First-principles data

SiOCH, modeled as methylated amorphous SiO2 with 2.8 Si-CH3 and 1.4 OH per nm², tetrakis(dimethylamido)hafnium adsorbed on a full inhibitor layer of bis(dimethylamino)dimethylsilane (bound by SiMe2(NMe2)2 + H* → SiC4H12N* + C2H7N; 0.7 per nm²), A = 1.45 nm², P = 10 Pa | transition-state theory on rev-vdW-DF2//r²SCAN+rVV10 (remark: not checked against measurements; one patch of a glass that a learned potential made; the slab may have a lower form; with estimated vibrations) | log10 of the equilibrium fractional coverage by the intact molecule at 250 °C, ignoring reactions -9.1